Calculated properties

TaSc₃O₇ (space group C222₁, No. 20) (+2% (001) biaxial strain, out-of-plane dimension fixed) was studied in revTPSS, where its hole eff. mass (directional harmonic avg.) equals 1.561 m₀.
Within PBE+D3(BJ), Sn3ZnO4 (space group P4mm) is found to have a hole eff. mass (directional harmonic avg.) of 0.505 m₀.
lonsdaleite (C) (space group P63/mmc) (+1% biaxial strain in the (0001) plane) was studied in rSCAN, where its hole eff. mass (directional harmonic avg.) equals 0.426 m₀, its energy difference ΔE with respect to the unstrained lattice equals 3.471 meV/atom and its mean in-plane normal stress in the tension-positive convention equals 12.99 GPa. When C (diamond, Fd-3m) is measured, the hole mass is 1.1 m_e (single crystal, effective mass from Hall data, natural p-type, Hall measurements).
Within PBEsol, 15R-zinc sulfide is found to have a hole eff. mass (directional harmonic avg.) of 0.388 m₀. When ZnS (phase not stated) is measured, the hole mass is 0.58 m_e.
WMoSe4 (space group P-6m2) was studied in rev-vdW-DF2, where its hole eff. mass (directional harmonic avg.) equals 0.953 m₀.
Within vdW-DF2, SnSi₆Ge₇ (space group R3, No. 146) is found to have a hole eff. mass (directional harmonic avg.) of 0.125 m₀.
Within PBEsol, Al3BiAs2O12 (space group C2) (remark: doubtful) is found to have a hole eff. mass (directional harmonic avg.) of 6.583 m₀.
Within PBEsol+D3, GaAl2P3 (space group P3m1) (-0.8% biaxial strain in the (0001) plane) is found to have a hole eff. mass (directional harmonic avg.) of 0.293 m₀.
Mg4CdZnO6 (space group P-3m1) was studied in PBEsol, where its hole eff. mass (directional harmonic avg.) equals 1.230 m₀.
Within PBE+D3(BJ), AlGaInP₃ (space group Cm, No. 8) (uniaxially strained by -0.5% along [010]) is found to have a hole eff. mass (directional harmonic avg.) of 0.250 m₀.
GeSi5N8 (space group Pm) (+1% uniaxial strain along [010]) was studied in r²SCAN, where its hole eff. mass (directional harmonic avg.) equals 1.044 m₀, its energy difference ΔE with respect to the unstrained lattice equals 1.859 meV/atom and its uniaxial stress σ (positive in tension) equals 5.207 GPa.
SnGe5Se2Te4 (space group Cm) (+2% uniaxial strain along [001]) was studied in LDA (remark: doubtful: the gap is so narrow that the bands may be inverted), where its hole eff. mass (directional harmonic avg.) equals 0.139 m₀.